formula & symmetry & system & functional & remark & result \\
\hline
tetragonal ordered Zr$_{0.5}$Ti$_{0.5}$Cl$_2$F & I4/mmm & - & DFT-LDA & doubtful: it includes the strain energy of another functional's geometry & mixing enthalpy with respect to Fm$\bar{3}$m ZrTiF$_6$ and Fm$\bar{3}$m ZrTiCl$_6$ -9.829 meV/atom \\
tetragonal Cu$_2$NiAl$_3$ & P4/mmm & - & optB88-vdW & without LO-TO splitting & highest optical phonon frequency at Γ 330 1/cm \\
tetragonal HgAlInSe$_4$ & I$\bar{4}$ & - & r2SCAN meta-GGA & doubtful: it includes the strain energy of another functional's geometry & mixing enthalpy with respect to I$\bar{4}$ HgIn$_2$Se$_4$ and I$\bar{4}$ HgAl$_2$Se$_4$ -0.949 meV/atom \\
TaNb2N3 & Imm2 & - & rev-vdW-DF2 & doubtful: it includes the strain energy of another functional's geometry & formation energy -1.33 eV atom⁻¹ \\
trigonal GeSb$_4$STe$_6$ & P$\bar{3}$m1 & - & rVV10 & - & lowest q = 0 optical phonon frequency ν$_{opt}$ (minus sign if imaginary) 14.73 1/cm \\
monoclinic Se$_2$Cl & C2/m & - & r2SCAN+D4 & - & calculated bandgap 0.98 eV \\
rhombohedral InSiTe$_3$ & R$\bar{3}$ & - & HSE06+D3(BJ) & - & elastic constant C$_{44}$ 12.96 GPa; maximum zone-centre phonon frequency ω$_{max}$ of the modelled cell 506.2 1/cm; Poisson's ratio (Hill) 0.254 \\
tetragonal TaTi$_2$AlB & P4/mmm & - & PET-MAD-S 1.6 (machine-learned potential) & - & elastic constant C$_{44}$ 71.40 GPa; Poisson's ratio (Hill) 0.260; polycrystalline longitudinal elastic wave velocity v$_l$ 6.478 km s⁻¹; transverse acoustic velocity v$_T$ in polycrystalline form 3.687 km s⁻¹; Debye temperature from elastic constants 489.4 K \\
trigonal Sn$_2$ZrS$_2$Se$_4$ & P$\bar{3}$m1 & on the lattice of Sn2TiS2Se4 & r2SCAN+rVV10 & - & mean nearest-neighbour (NN) spacing 2.641 Å; average distance from the Zr site to its 6 nearest neighbors 2.570 Å \\
BeCdZn4S2TeSe3 & P1 & - & r2SCAN meta-GGA & - & density 5.016 g/cm³; mean nearest-neighbour (NN) spacing 2.352 Å; lattice constant a 5.674 Å; lattice parameter b 5.676 Å; unit-cell parameter c 8.803 Å; average bond length from Be to its 4 closest atoms 2.210 Å \\
Fe2CoPd2Ni & P4mm & - & EAM (force field) & - & isotropic shear modulus μ (Hill approximation) 55.02 GPa; VRH Young's modulus 148.9 GPa; elastic constant C$_{11}$ 246.3 GPa; elastic constant C$_{12}$ 105.3 GPa; elastic constant C$_{13}$ 156.7 GPa; elastic constant C$_{33}$ 193.2 GPa \\
monoclinic In$_2$BiSbSe$_4$ & P2/m & - & DFT-LDA & - & lowest q = 0 optical phonon frequency ν$_{opt}$ (minus sign if imaginary) 46.05 1/cm \\
orthorhombic In$_4$AuSb$_2$As$_3$ & Imm2 & - & BEEF-vdW & - & calculated bandgap 0.00 eV \\
orthorhombic MgSi$_2$O$_5$ & Cmcm & - & rigid-ion Morse (force field) & doubtful: it relaxed to a cell whose proportions differ from the given one's by over 8% & bulk modulus B$_0$ 151 GPa \\
trigonal Ba$_2$CoZnO$_2$Se$_2$ & P3m1 & - & SevenNet-0 (machine-learned potential) & not the ground state & cell volume per atom 24.2 Å³ per atom \\
rhombohedral Ga$_5$AlP$_2$As$_4$ & R3 & +1.2% uniaxial strain along [1-100] & r2SCAN+D3(BJ) & - & calculated min. direct gap 1.178 eV \\